We ran r2SCAN+rVV10 on an O atom (bonded to S) of intact adsorbed MeSO3H on bare (110)-oriented tungsten surface (coverage = 0.88/nm2) (remark: at best metastable, as a reacted form is lower) and found that its bond distance R(O–S) is 1.42 Å and its height along the surface normal, measured from the adsorbate-free slab's topmost heavy atom is 4.7 Å.